Calculated properties

- C23H29O4P (P1): r2SCAN + spin-orbit coupling r²SCAN bandgap including SOC 4.42 eV
- KAgAu2F8 (I-4): r2SCAN + spin-orbit coupling r²SCAN bandgap including SOC 1.75 eV
- RbIBr (I4/mmm): r2SCAN + spin-orbit coupling r²SCAN bandgap including SOC 1.93 eV
- Cs4P2Se6·4H2O (Pnnm): r2SCAN + spin-orbit coupling r²SCAN bandgap including SOC 2.10 eV
- layered monoclinic germanium(IV) sulfide: r2SCAN + spin-orbit coupling r²SCAN bandgap including SOC 2.73 eV; vs measured: GeS2 (phase not stated): band gap 3.4 eV
- C10H8CdN2O4S (P-421m): r2SCAN + spin-orbit coupling r²SCAN bandgap including SOC 2.23 eV
- Ag3(SO4)Cl (P-43m): r2SCAN + spin-orbit coupling r²SCAN bandgap including SOC 1.60 eV
- C15H11BrO (P-1): r2SCAN + spin-orbit coupling r²SCAN bandgap including SOC 2.31 eV